GGA-PBEsol predicts that a neutral Br interstitial in CsGeBr2I (space group Pm) (30-atom cell, from the pure elements) has a formation energy of -0.3 eV. PBEsol+D3(BJ) predicts that a freestanding sheet of rhombohedral bismuth(III) selenide (space group R-3m) (1L) has an ionization potential (IP) of 5.9 eV. r²SCAN predicts that a Ge_Si^0 center in Ge3Si (space group P-4m2) (supercell of 32 atoms, under germanium-rich conditions) (remark: doubtful: it includes the strain energy of another functional's geometry) has a formation energy of 0.0 eV. LAK gives a P_Se center (site 4 of 4) in InGa3Se4 (space group P3m1) (site fraction 1/16) (remark: doubtful: the moment doesn't fit the electron count, so bands are partly filled on this k-mesh) a net magnetic moment of the simulation cell (spin only) of 0.556 Bohr magnetons and a max. atomic spin moment ms of 0.070 Bohr magnetons. r²SCAN predicts that a Cd_In center in InGaAl2Sb4 (space group P222) (Cd doping level: 25%) has an electronic density of states near the Fermi level (within about 0.4 eV) of 0.333 states/eV per atom. r²SCAN predicts that a freestanding sheet of Al3GaTe2Se2 (remark: doubtful: it includes the strain energy of another functional's geometry) has a heat of formation of -0.6 eV atom⁻¹. DFT-LDA predicts that Pd4TeSe7 (space group R3) has a heat of formation of -0.3 eV atom⁻¹. r²SCAN predicts that ScAl2B5N8 (space group Cm) has a calculated energy gap of 2.8 eV. GGA-PBE predicts that Na2TaNbO6 (space group P4/m) (remark: doubtful) has an electron effective mass of 0.43 m_0. GGA-PBE predicts that Ti3Nb (space group I4/mmm) has a lattice parameter a of 3.984 Å, a lattice parameter c of 8.844 Å, a crystal density of 5.594 g/cm³, a mean NN distance of 2.817 Å and a closest atom–atom distance of 2.817 Å. GGA-PBE gives HgSbAsO6 (space group P312) (remark: doubtful) an ε(0) of 15. GGA-PBEsol predicts that Sc4AlGaN6 (space group C2/m) has a polycrystalline longitudinal elastic wave velocity vl of 9.242 km s⁻¹, a polycrystalline transverse sound velocity of 5.474 km s⁻¹ and a Debye temperature (elastic) of 825.4 K. AM05 gives a S_Se center in AgSnSe2 (silver tin diselenide) (space group R-3m) (site fraction 1/14) (remark: doubtful: it includes the strain energy of another functional's geometry) a substitution energy of 0.1 eV. MACE-MPA-0 (machine-learned potential) predicts that a freestanding sheet of Ti2Cl3Br3 (space group R3) (1L) (remark: doubtful: it includes the strain energy of another functional's geometry) has a heat of formation of -1.6 eV atom⁻¹. GGA-PBE predicts that a Si_i^0 center in Si4C3Ge (space group P-43m) (64-atom simulation cell, with respect to the elemental phases) has a formation energy of 2.4 eV. r²SCAN gives the (010) surface of NiSi (space group Pmmn) (16.4 Å film) an electronic density of states near the Fermi level (within about 0.2 eV) of 0.288 states/eV per atom.